ZrSiO4 (I41/amd), La on Zr's site next to a vacancy of O, charge +1, atom: Zr with 7 O at 2.05 to 2.41 Å, 2.5 Å from the defect by HSE06 ΔSCF on r2SCAN geometries (remark: such values missed their lab check, which had only other elements) → Zr 3d XPS chemical shift relative to the defect-free host 0.51 eV
monoclinic HfO2 (P21/c), Y on Hf's site next to Zr on Hf's site, charge -1, atom: Zr with 7 O at 1.99 to 2.27 Å, part of the defect by r2SCAN ΔSCF (remark: such values missed their lab check, which had only other elements) → Zr 3d core-level binding energy shift relative to substitutional Zr on the Hf site in charge state 0 -0.31 eV, initial-state contribution to the Zr 3d core-level shift relative to substitutional Zr on the Hf site in charge state 0 -0.33 eV, core-hole screening contribution to the Zr 3d binding-energy shift with respect to substitutional Zr_Hf with charge 0 0.02 eV
monoclinic zirconia (P2_1/c), Nb_Zr-O_i, charge -1, atom: Zr with 8 O at 2.07 to 2.39 Å, 2.2 Å from the defect by PBEsol ΔSCF on r2SCAN geometries (remark: such values missed their lab check, which had only other elements) → Zr 3d XPS chemical shift relative to the defect-free host -0.01 eV
amorphous Al2O3 with an amorphous ZrO2 overlayer, Zr atom (bonded to 6 O at 2.04 to 2.35 Å; 2.3 Å from the defect's centre; 4.2 Å into the amorphous ZrO2 from the interface) at an O vacancy (charge 0; 5.6 Å into the amorphous ZrO2 from the interface) in a stack by PBEsol ΔSCF on HSE06 geometries (remark: atoms' shifts narrowly missed their lab check; one small model of the interface) → Zr 3d BE shift (reference: mean peak position inside the amorphous ZrO2, defect absent) -0.87 eV, Zr 3d initial-state shift with respect to the average binding energy in the interior of the amorphous ZrO2 without the defect -0.01 eV, final-state term in ΔE_B(Zr 3d), taking the interior mean of the defect-free amorphous ZrO2 as zero -0.86 eV